Simulation summary

In4AlP4Sb (space group Imm2), at 4 GPa by DFT (PBEsol) -> conduction-band effective mass 0.09 m0
CsTaCl6 (space group F-43m, No. 216) by WC -> conduction-band effective mass 2.31 m0
C3H5ClN2S (space group P21/c, No. 14) by HSE06+D3 (remark: doubtful) -> conduction-band effective mass 4.54 m0
Pb4BeS4Te (space group I4/m, No. 87) by DFT (PBEsol) -> conduction-band effective mass 0.25 m0
Lu2Cu2SrPbS6 (space group Amm2, No. 38), -1.5% uniaxial strain parallel to [100] by hybrid DFT (HSE06) (remark: doubtful) -> conduction-band effective mass 0.61 m0
Ga4AlAs5 (space group I-4, No. 82), biaxially strained by +1.5% in the (001) plane by SCAN -> conduction-band effective mass 0.05 m0
GaSc2N3 (space group Amm2, No. 38), at the lattice parameters of GaAl2N3 by DFT (r2SCAN) -> conduction-band effective mass 0.56 m0
CoSeCl (space group C2/m, No. 12) by r²SCAN+rVV10 (remark: doubtful) -> conduction-band effective mass 0.74 m0
NaSrRhF6 (space group P312) by DFT (r2SCAN) (remark: doubtful) -> conduction-band effective mass 4.78 m0
Ba3RhC3N3 (space group P63/m, No. 176), pressure: 2 GPa by DFT (PBEsol) -> conduction-band effective mass 0.71 m0
Hg3Mg5S7Se (space group P3m1), -1% biaxial strain in the (0001) plane by DFT (LDA) -> conduction-band effective mass 0.14 m0
chlorothiazide (C7H6ClN3O4S2) (space group P1, No. 1), biaxially strained by +1.5% in the (001) plane by DFT (LDA) (remark: doubtful) -> conduction-band effective mass 4.98 m0